PBEsol0+SOC run on Mg2Hg2STe3 in Pmm2 (remark: without LO-TO splitting) finished: highest optical phonon frequency at Γ = 346 1/cm
r2SCAN run on Sc2HfTe4 in Cmmm finished: cell parameter a = 8.387 Å, unit-cell edge length b = 11.55 Å, lattice parameter c = 4.062 Å, crystal density = 6.574 g/cc, nearest-neighbor distance averaged over all atoms = 2.901 Å
rVV10 run on NbCdI4 in C2/m finished: volume = 34.7 Å^3/atom
LDA run on SrNbNO2 in P4mm (remark: doubtful: it includes the strain energy of another functional's geometry) finished: E_form = -2.64 eV per atom
WC run on FeSeS in Pmn21 finished: calculated direct gap Eg,dir = 0.960 eV
PBEsol run on Rb2CuAuC4 in Pmmm, external pressure of 1 GPa finished: volume = 23.8 Å^3/atom
PBEsol run on GaAlP2 in I-42d, -1.5% biaxial strain in the (001) plane finished: volume = 19.9 Å^3/atom
PET-OMAD-S (machine-learned potential) run on Hg3SnSeTe3 in P4/mmm finished: K0 = 54 GPa
HSE06+D3(BJ) run on ZrTi2S5Se in P3m1 finished: volume = 19.5 Å^3/atom
r2SCAN run on RuCoNiAl3 in P4mm finished: cell parameter a = 2.930 Å, lattice parameter c = 8.503 Å, crystal density = 6.816 g/cc, nearest-neighbor distance averaged over all atoms = 2.497 Å, Co–neighbour distance averaged over the 14 closest atoms = 2.664 Å
BLYP run on Fr2NbOF5 in I4mm (remark: doubtful: it includes the strain energy of another functional's geometry) finished: E_form = -3.09 eV per atom
BEEF-vdW run on HfZrGa in P63/mmc finished: volume = 19.8 Å^3/atom
HSE06+D3(BJ) run on TiZrSSe3 in P3m1 finished: E_form = -1.29 eV per atom
r2SCAN run on CoBiSe in Pmn21, on the lattice of CoBiTe (remark: without LO-TO splitting) finished: highest optical phonon frequency at Γ = 200 1/cm
r2SCAN run on SnGe3C2 in P3m1 finished: E_form = 0.63 eV per atom
optB88-vdW run on MgHg3RhNi in C2/m, external pressure of 12 GPa finished: density of states N(E) averaged over approximately EF ± 0.2 eV = 0.413 states/eV per atom